Computed values

* α-germanium, interstitial iron atom, at the measured lattice, charge +1, spin 3/2, about C3v symmetry, nucleus: Ge with 4 Ge at 2.43 to 2.49 Å and 1 Fe at 2.57 Å, 2.57 Å from the atom with the most spin: HSE06 hybrid DFT (remark: the isotropic part lacks core polarization) isotropic ⁷³Ge hyperfine coupling a 0.97 MHz, axial ⁷³Ge hyperfine coupling b (A∥ = a + 2b) 0.43 MHz